At the PBE0-D4//rev-vdW-DF2 level, solid Co(C10H16)(C5Me5) (C10H16 has SMILES CC1=C(C)C(C)C(C)=C1C) (molecular crystal, space group Pbca, 8 formula units per primitive cell, hypothetical packing copied from the Rh analogue) (remark: the same calculation in rev-vdW-DF2 missed its lab check on differences between like compounds) shows a static sublimation energy without vibrational contributions of 87.6 kJ mol⁻¹, an enthalpy of sublimation at 298 K, estimated as the static sublimation energy minus 2RT of 82.6 kJ mol⁻¹ and a D4 dispersion contribution to the static sublimation energy of 103.6 kJ mol⁻¹.
At the r2SCAN+rVV10 level, the etch step (*Ge)2(*GeF)GeF + Br2(g) → (*Ge)2GeBrF + *GeBrF (Br2 breaking the Ge-Ge dimer bond) on Ge(100)-(2×1), with one F on each dimer atom (1.28 nm² cell) (remark: its k-points omit Γ, so the gap may be too wide) shows a highest occupied orbital energy of the initial slab on the absolute vacuum scale of -7.30 eV and a lowest unoccupied orbital energy of the initial slab on the absolute vacuum scale of -5.94 eV.
At the rev-vdW-DF2 on r2SCAN+rVV10 geometries level, the reaction Ga-O + H2O → Ga-OH + H-O of one molecule with one Ga-O bond in non-crystalline InGaZnO$_{4}$ (at one 1.84 Å bond picked as typical, with the attacked Ga bonded to 4 O, and the leaving O to 2 Ga and 1 Zn at angles of 118° and 122° to the bond) (remark: the same calculation in r2SCAN+rVV10 missed its lab check on reaction energies; a learned potential made the glass; other bonds change too; the search is unsure in glasses with a metal; the attacked bond doesn't fully break; includes a lasting rearrangement of the glass) shows a product-state energy with the free molecule plus empty glass as the zero of energy (negative = more stable) of 0.91 eV.
At the ωB97X-D3(BJ) level, the vapor-phase conversion of PtH$_{3}$F$_{3}$ and BH$_{3}$ into PtH$_{4}$F$_{2}$ and BH$_{2}$F by exchange of ligands (remark: a species has a lower, rearranged form; a species is a high-lying triplet, not what would really form) shows an entropy of reaction at 298 K and 1 bar of 18.3 J/(mol K) and a ΣZPE(products) − ΣZPE(reactants) of -3.3 kJ mol⁻¹.
According to r2SCAN ΔSCF on r2SCAN+rVV10 geometries, a surface Zn atom (bonded to 4 O; 1.4 Å below the adsorbate-free surface's top heavy atom) beside the adsorbed product of the step O-ZnEt* + OH → O-Zn(OH)* + Et (earlier: ZnEt2 binds at O-H and loses Et as C2H6) on hydroxylated wurtzite ZnO(0001), with 5.6 bridging OH per nm² (coverage 0.92 per nm²) (remark: its lab check passed, but had no case like this; the slab has an unscreened polarization field; the slab's own field lowers the top's lines by roughly 0.2 eV against the substrate's; the product may have lower forms) has a Zn 2p3/2 CLS relative to the substrate component of 0.68 eV and a Zn 2p3/2 core-level shift excluding final-state screening, relative to the same line of the substrate of 0.52 eV.
At the harmonic transition-state theory on RPBE//rev-vdW-DF2 level, CH$_{3}$CH$_{2}$CH$_{2}$_ads → CH$_{3}$CHCH$_{2}$_ads + H_ads on silicon-terminated Mo$_{5}$Si$_{3}$(110) shows a decadic logarithm of the forward rate coefficient in s⁻¹ at 200 °C of 1.0, a decadic logarithm of the forward rate coefficient in s⁻¹ at 300 °C of 3.1, a decadic logarithm of the forward rate coefficient in s⁻¹ at 400 °C of 4.5 and a log10 k$_{b}$ (s⁻¹ per site, unit coverages) at 300 °C of -0.8.
According to HSE06 on r2SCAN geometries, a Zn atom (with a share of the trapped electrons; neighbours O at 1.95, 2.01 and 2.07 Å; nearest metal Zn at 2.53 Å; 1.65 Å from the defect) at an O vacancy (charge 0; the missing O was bonded to 1 In and 3 Zn; nearest metals Zn at 1.5 Å, Zn at 1.7 Å, Zn at 1.8 Å, In at 2.8 Å and In at 2.9 Å) in amorphous oxide of In and Zn in the atomic ratio 1:2 (remark: such values missed their lab check; a learned potential made the glass) has a C_Q(⁶⁷Zn) of 10.2 MHz and an asymmetry parameter η of the electric field gradient tensor of 0.70.
According to PBEsol on HSE06 geometries, the (Sr$_{\mathrm{Hf}}$–Sr$_{\mathrm{Hf}}$) defect complex in ferroelectric orthorhombic HfO$_{2}$ (charge -1, spin 1/2, about C1 symmetry, nucleus: Hf with 7 O at 2.01 to 2.29 Å, 2.09 Å from the atom with the most spin) (remark: the electron may be partly the host's own; the isotropic part lacks core polarization) has a Hf-177 isotropic HFCC of -17.5 MHz and a dipolar ¹⁷⁷Hf hyperfine coupling constant T (A∥ = a$_{iso}$ + 2T) of -0.70 MHz.
At the r2SCAN+rVV10 level, the etch step (*Si)2(*SiH)Si• + COF2(g) → (*Si)2(*SiH)SiF + COF(g) (the dangling bond taking F from COF2) on silicon (100) surface in the 2×1 reconstruction with one hydrogen atom at each end of every dimer (1.18 nm² cell) (remark: this method missed its lab check on barriers; semilocal DFT tends to lower or remove radicals' barriers) shows a ΔE‡ relative to the adsorbed reactants of 1.07 eV, a barrier height relative to the separated reactants of 0.84 eV, a reverse barrier height measured from the adsorbed product state of 1.60 eV and a maximum energy increase from any state to any later state along the reaction path, counting desorption of 1.07 eV.
At the HSE06 ΔSCF on r2SCAN geometries level, an O atom (neighbours Ga at 1.88 Å (which has 4 O), Ga at 1.91 Å (4 O), Zn at 1.91 Å (3 O); 2.35 Å from the defect) at an O vacancy (charge +2; the missing O was bonded to 1 Ga and 3 Zn; nearest metals Ga at 2.1 Å, Zn at 2.2 Å, Zn at 2.3 Å, Zn at 2.4 Å and Zn at 3.7 Å) in amorphous Ga-Zn oxide (Ga:Zn = 1:1) (remark: not checked against measurements; a learned potential made the glass; without the cell's charged background, about 0.2 eV higher per unit of positive charge) shows an O 1s BE shift vs. mean O BE of the defect-free film of 0.83 eV.
According to PBEsol on HSE06 geometries, Ir$_{\mathrm{Si}}$ in 4H-SiC (4H polytype, charge -2, spin 3/2, on the hexagonal site of Si, about C3v symmetry, nucleus: C with 4 Si at 1.88 to 1.90 Å, 4.77 Å from the atom with the most spin, mean of 3 alike) has an isotropic ¹³C hyperfine coupling constant of 6.91 MHz, a ¹³C anisotropic hyperfine parameter b (A∥ = a + 2b) of 0.79 MHz and a Voronoi spin population of the atom of 0.024 electrons.
At the optB88-vdW//rev-vdW-DF2 level, the CH$_{3}$CH(CH$_{3}$)OH* → CH$_{3}$CH(CH$_{3}$)O* + H* step on the (0001) facet of Ru precovered with 1.3 COD per nm² (1.59 nm² cell, cod: 1,5-cyclooctadiene) (remark: the same calculation in rev-vdW-DF2 missed its lab check on clean surfaces' barriers) shows a transition-state energy relative to the adsorbed reactant of 0.58 eV.